1. AuIrS2 (space group R-3m), +2% uniaxial strain along [0001]: RS-DDH calculated E_gap 1.57 eV
2. ordered Ba₂Si₀.₅Ge₀.₅S₂Se₂ (space group #6), uniaxially strained by -1.5% along [010]: optPBE-vdW calculated E_gap 2.15 eV
3. LiSr₂AuO₄ (space group #123): DFT-r2SCAN calculated E_gap 1.71 eV
4. ordered Ga₀.₅Al₀.₅N (space group #8): DFT-HSE06 calculated E_gap 4.29 eV
5. stannite-type Cu₂HgSnSe₄: HSE12 calculated E_gap 0.71 eV; vs expt.: band gap 0.17 eV (tetragonal)
6. Mg3ZnSi2O8 (space group Cm): RS-DDH calculated E_gap 6.94 eV
7. In4TeSeS2 (space group Cm): revPBE0+SOC calculated E_gap 1.92 eV
8. Sr2Mg4Bi3Sb (space group Amm2): DFT-HSE06 calculated E_gap 0.52 eV